Calculated properties

amorphous SiO2 with 4.1 OH per nm², F atom (in a molecule with no bond to the surface; bonded to C; F-C 1.36 Å; one of 2 alike) of intact adsorbed hexafluorobutadiene, coverage 0.69 per nm²
functional: r²SCAN ΔSCF on r²SCAN+rVV10 geometries
remark: not checked against measurements; one small patch, and a learned potential made the glass; the surface is metastable, as it has a lower form
shift in fluorine 1s binding energy from that of fluorine bonded to carbon at a distance of 1.35 Å in C₄F₆ vapour: -0.67 eV
initial-state part of the F 1s shift (relative to F bonded to C in gaseous C4F6, 1.35 Å from its heavy neighbour): 0.18 eV
final-state (screening) part of the F 1s shift (relative to F bonded to C in gaseous C4F6, 1.35 Å from its heavy neighbour): -0.85 eV

clean (1̄11)-oriented monoclinic HfO₂ surface, F atom (bonded to 2 Hf of the surface) of the adsorbed product of the step MoF6 → MoF5* + F*, θ = 0.76 nm⁻²
functional: r²SCAN ΔSCF on r²SCAN+rVV10 geometries
remark: not checked against measurements; the product may have lower forms
F 1s core-electron binding energy shift (ΔCEBE) relative to F bound to Mo in an isolated MoF₆ molecule: -2.86 eV
initial-state component of the F 1s binding energy shift with respect to F bound to Mo in gaseous MoF₆: -1.90 eV
screening contribution to the F 1s binding energy shift with respect to F bound to Mo in gaseous MoF₆: -0.96 eV

Si(111) surface with each topmost Si atom capped by one CH₃, F atom (in BF2; bonded to B; one of 2 alike) of reacted BF3 (split into CH3BF2 (with CH3 from the slab, with no bond to the surface) and F (on Si)), θ = 0.87 nm⁻²
functional: PBEsol ΔSCF on r²SCAN+rVV10 geometries
remark: not checked against measurements; other products may be lower
F 1s core-electron binding energy shift (ΔCEBE) relative to F bound to B in an isolated BF₃ molecule: -3.00 eV

amorphous Al₂O₃ with 7.2 F atoms/nm², F atom (bonded to Al of the surface) of reacted SiF4 (split into F3Si (on Al, F and O) and F (on Al)), θ = 0.90 nm⁻²
functional: PBEsol ΔSCF on r²SCAN+rVV10 geometries
remark: not checked against measurements; one small patch, and a learned potential made the glass; the surface is metastable, as it has a lower form; other products may be lower
F 1s core-electron binding energy shift (ΔCEBE) relative to F bound to Si in an isolated SiF₄ molecule: -3.43 eV

Ru(0001) with a quarter monolayer of atomic oxygen adsorbed at hcp hollows in a (2×2) arrangement, F atom (bonded to W, and to Ru of the surface; one of 2 alike) of intact adsorbed WF6, θ = 0.99 nm⁻²
functional: RPBE ΔSCF on r²SCAN+rVV10 geometries
remark: not checked against measurements; partly dissociated, with a bond stretched by over 18%; a bond of the surface opens
ΔBE(F 1s) vs. F bonded to W in WF₆(g) (adsorbate-free surface work function Φ added): -4.84 eV